When a Si atom (bonded to 4 Si at 2.35 to 2.36 Å; 7.2 Å into the Si from the Si/SiO2 interface at the channel's lower face) in a stack of Al-doped HfO2/SiO2 bilayer on the Si(001) substrate is calculated with PBEsol ΔSCF on HSE06 geometries (remark: atoms' shifts narrowly missed their lab check; one small model of the interface; the frozen core made Si's shifts 12% too large in test molecules), the ΔBE(Si 2p) vs. the mean in the Si interior is 0.00 eV, the Si 2p BE shift due to initial-state effects, relative to the average BE inside the Si is 0.00 eV and the total minus initial-state Si 2p core-level shift (both relative to the mean line inside the Si) is 0.00 eV.
We ran PBEsol ΔSCF on HSE06 geometries on a Si atom (bonded to 1 O at 1.67 Å, 1 N at 1.78 Å and 2 Si at 2.37 to 2.40 Å; 0.7 Å into the Si from the interface) in a stack of Si4O5N2 on Si(001) (remark: atoms' shifts narrowly missed their lab check; one small model of the interface; the frozen core made Si's shifts 12% too large in test molecules) and found that its ΔBE(Si 2p) vs. the mean in the Si interior is 1.67 eV, its Si 2p BE shift due to initial-state effects, relative to the average BE inside the Si is 1.12 eV and its total minus initial-state Si 2p core-level shift (both relative to the mean line inside the Si) is 0.55 eV.
We ran HSE06 ΔSCF on a Si atom (bonded to 1 H at 1.51 Å and 4 O at 1.71 to 1.74 Å; bonded to the added H; 3.2 Å into the amorphous SiO2 from the interface) at interstitial H (charge -1; 4.3 Å into the amorphous SiO2 from the interface) in a stack of SiO2/strained-Si0.75Ge0.25(001) (in-plane lattice constant of Si) (remark: atoms' shifts narrowly missed their lab check; one small model of the interface; the alloy is an ordered stand-in; the frozen core made Si's shifts 12% too large in test molecules; includes this model's interface dipole) and found that its Si 2p core-level shift (CLS) from the mean binding energy inside the Si0.75Ge0.25 in the absence of the defect is 2.21 eV.
When a Si atom (bonded to 2 O at 1.63 to 1.64 Å and 2 N at 1.79 Å; 2.8 Å into the amorphous SiO2 from the interface) in a stack of (001) silicon with a nitrided SiO2 dielectric is calculated with r2SCAN ΔSCF on HSE06 geometries (remark: atoms' shifts narrowly missed their lab check; one small model of the interface; the frozen core made Si's shifts 12% too large in test molecules; includes this model's interface dipole), the ΔBE(Si 2p) vs. the mean in the Si interior is 3.95 eV.